Simulation summary

Task: estimate the HSE06 result for free-standing single layer of 1T-ZrS2 with one adsorbed indium atom (remark: depends on the cell's size; not checked against measurements).
Answer: binding energy of the free neutral atom to the sheet (positive if bound) 2.09 eV

Q: What does optB88-vdW//rev-vdW-DF2 give for the reaction Ti(N(CH3)2)3(Cp)* → Ti(N(CH3)2)2(Cp)* + N(CH3)2* on Si-terminated C54-TiSi2(111) precovered with 17.6 Ti per nm² (1.82 nm² cell) (remark: the same calculation in rev-vdW-DF2 missed its lab check on clean surfaces' barriers; the surface itself rearranges)?
A: The transition-state energy relative to the gas-phase reactant is -3.00 eV.

Q: What does r2SCAN+rVV10 give for a surface O atom (bonded to 2 Ga, and to B of the adsorbate; 0.9 Å above the adsorbate-free surface's top heavy atom) beside reacted B2H6 (split into B2H5 (on O) and H (on Ga)) on bare β-Ga2O3(010) (coverage 0.73 per nm²) (remark: the surface is metastable, as it has a lower form; other products may be lower)?
A: The smallest bonded O–Ga distance is 1.94 angstrom, the largest bond length d(O–Ga) is 2.01 angstrom and the substrate–adsorbate bond distance d(O–B) is 1.39 angstrom.

Task: estimate the r2SCAN+rVV10 result for rock salt AlN with Ca on 4.17% of the cation sites and Ge on 4.17% of the cation sites (stress-free, one quasi-random Al44Ca2Ge2N48 cell).
Answer: mean net Bader charge of Al 2.54 e, mean net Bader charge of Ge 2.17 e, mean net Bader charge of Ca 1.36 e and mean net Bader charge of N -2.48 e

Q: What does ωB97X-D3(BJ) give for gaseous In((CH3)3CNH)(CH3)2?
A: The molecular dipole moment is 0.31 D.

Task: estimate the PBE0-D3(BJ) on r2SCAN+rVV10 geometries result for the reaction As-Se + H2 → As-H + H-Se of one molecule with one As-Se bond in As2Se3 in non-crystalline form (at one 2.46 Å bond picked as typical, with the attacked As bonded to 3 Se, and the leaving Se to 1 Se and 1 As at an angle of 108° to the bond) (remark: barely checked against measurements; a learned potential made the glass; other bonds change too; probably about 0.2 eV too low, to judge by coupled cluster on molecules).
Answer: ΔE‡ (relative to the separated gas molecule and glass) 1.88 eV and activation barrier ΔE‡ referenced to the molecule's most stable precursor state at the bond 1.50 eV

Q: What does harmonic transition-state theory on optB88-vdW//rev-vdW-DF2 give for the decomposition of SiH4* to SiH3* + H* over silicon-terminated tetragonal WSi2(112) with preadsorbed bromine (6.4 atoms/nm²) (1.24 nm² cell) (remark: the same calculation in rev-vdW-DF2 missed its lab check on clean surfaces' barriers; the surface itself rearranges; the layer has a lower arrangement that the search missed)?
A: The log10 k_fwd (s⁻¹) at 200 °C is 2.5, the log10 k_fwd (s⁻¹) at 300 °C is 4.0 and the log10 k_fwd (s⁻¹) at 400 °C is 5.0.

Q: What does PBEsol give for hexagonal Co (cobalt) (P63/mmc) (in uniaxial strain normal to (10-10), lateral lattice held) (remark: past the first instability in PBEsol)?
A: The net magnetic moment M per 2-atom cell at tensile strain ε = 15% is 3.38 Bohr magnetons, the net magnetic moment M per 2-atom cell at tensile strain ε = 18% is 3.43 Bohr magnetons, the net magnetic moment M per 2-atom cell at tensile strain ε = 21% is 3.48 Bohr magnetons, the net magnetic moment M per 2-atom cell at tensile strain ε = 24% is 3.53 Bohr magnetons, the net magnetic moment M per 2-atom cell at tensile strain ε = 27% is 3.56 Bohr magnetons and the net magnetic moment M per 2-atom cell at tensile strain ε = 30% is 3.59 Bohr magnetons.

Q: What does RPBE-D3//r2SCAN+rVV10 give for acetylacetone (enol) adsorbed on GaAs(100)-(2×2), ending in As dimers with one H each (coverage 0.78 per nm², intact) (remark: not checked against measurements)?
A: The binding energy to the surface (negative if bound) is -0.54 eV.

Q: What does r2SCAN give for F on O's site in amorphous InGaZnO4 of low density (4.75 g/cm³) (charge +1, as a fluoride ion, with F bonded to Zn at 2.05 Å, Zn at 2.07 Å, In at 2.13 Å) (remark: a learned potential made the glass)?
A: The highest harmonic wavenumber of the defect with the host atoms frozen is 419 1/cm and the Bader charge of that F is -0.79 e.

Q: What does RPBE on r2SCAN geometries give for Fe replacing Si in tetragonal MoSi2 (molybdenum disilicide) (I4/mmm) (rich limits set by the pure elements or spontaneous vacancies, ignoring other compounds) (remark: not checked against measurements; may not be converged with the cell's size)?
A: The dissolution energy of Fe from bulk Fe (Mo-rich) is 1.17 eV and the dissolution energy of Fe from bulk Fe (Si-rich) is 1.86 eV.

Task: estimate the r2SCAN result for rock salt AlN with Mg on 8.33% of the cation sites and Sn on 8.33% of the cation sites (stress-free, one quasi-random Al40Mg4Sn4N48 cell) (remark: the same calculation in r2SCAN+rVV10 missed its lab check).
Answer: energy above the wurtzite phase 343.9 meV per formula unit